With HSE06, we obtain for polar orthorhombic (Pca21) HfO2 with Ce on 37.5% of the cation sites (stress-free, one quasi-random Hf20Ce12O64 cell) (remark: not checked against measurements; the polar phase is strongly distorted) a direction-averaged optical permittivity of 4.84.